First-principles data

W2Ni in No. 225 was studied in PBE, where its heat of formation equals 0.8 eV atom⁻¹.